{"formula": "Ru2Mo4NbTi", "sg": "R-3m, rhombohedral", "case": "(11-20) facet, t_film = 11.0 Å", "xc": "HISS", "electron work function [eV]": 4.59}